gaseous OsCl4, name: osmium tetrachloride / PBE0-D3(BJ)//ωB97X-D3(BJ) (remark: a ground state's spin is unsure) / ΔE(quintet → singlet) excluding zero-point energy: 0.11 eV / triplet energy relative to the quintet (without ZPE): 0.29 eV